Calculated properties

[r2SCAN+rVV10] Mg3NTe2 [P21/m]: formation energy from the elements = -0.9 eV atom⁻¹
[r2SCAN+DMFT at 600 K with a fixed double counting] MnFe7B4 [Amm2], double counting: fixed, bands: r2scan, kelvin: 600: magnetic-ion contribution to the states at the poorer edge of the DMFT gap (0 if there is no gap or a wide band sets it) = 0.00 %